Computed values

Calculations on Co migration by the vacancy mechanism in Al3Sc in Pm-3m (on Al's site, paired with a vacancy of Al) with RPBE on r2SCAN geometries yield a magnetic moment of Co at the transition state of 0.77 μ_B. With r²SCAN, we obtain for vacancy-mediated Co diffusion in hexagonal zirconium in P6₃/mmc (substitutional on the Zr site, paired with V_Zr) a magnetic moment of Co in the lowest-energy state of 1.70 μ_B, a relaxation volume in the lowest-energy state of -22.4 Å³ and a shortest Co–Zr interatomic distance in the most stable configuration of 2.81 angstrom. Calculations on a substitutional Co atom (Co_Ta) in cubic tantalum metal in Im3̄m with optB86b-vdW on r2SCAN geometries yield a Co magnetic moment of 0.0 μ_B. Calculations on Co migration by the vacancy mechanism in Ir in Fm-3m (on Ir's site, paired with a vacancy of Ir) with RPBE on r2SCAN geometries yield a magnetic moment of Co at the transition state of 1.28 μ_B. Calculations on vacancy-mediated Co diffusion in orthorhombic molybdenum hemicarbide in Pbcn (replacing molybdenum, paired with a molybdenum vacancy, with a < c < b) with HSE06 on r2SCAN geometries (remark: a hybrid on so coarse a k-mesh is unreliable in a metal) yield a magnetic moment of Co in the lowest-energy state of 1.90 μ_B. Calculations on vacancy-mediated Co diffusion in tetragonal dititanium nitride in P4₂/mnm (substitutional on the Ti site, paired with V_Ti) with HSE06 on r2SCAN geometries (remark: a hybrid on so coarse a k-mesh is unreliable in a metal) yield a magnetic moment of Co in the lowest-energy state of 1.76 μ_B. With HSE06 on r2SCAN geometries, we obtain for vacancy-mediated Co diffusion in hexagonal niobium mononitride in P6̄m2 (substitutional on the Nb site, paired with V_Nb) (remark: a hybrid on so coarse a k-mesh is unreliable in a metal) a magnetic moment of Co in the lowest-energy state of 1.99 μ_B. With optB86b-vdW on r2SCAN geometries, we obtain for vacancy-mediated Co diffusion in hexagonal molybdenum monophosphide in P6̄m2 (substitutional on the P site, paired with V_P) a magnetic moment of Co at the transition state of 0.87 μ_B. Calculations on the solute Co on the (110) surface of Mo in Im-3m (unreconstructed, with the step along [1-11], on the vicinal (5 4 -1) surface with terraces 11.5 Å wide, one Co per 8.1 Å of step, with Co in place of a top-layer Mo atom in the terrace's middle) with RPBE on rescaled PBEsol geometries yield a Co magnetic moment of 1.3 μ_B. Calculations on vacancy-mediated Co diffusion in cubic niobium metal in Im3̄m (substitutional on the Nb site, paired with V_Nb) with PBEsol on r2SCAN geometries yield a magnetic moment of Co in the lowest-energy state of 0.0 μ_B.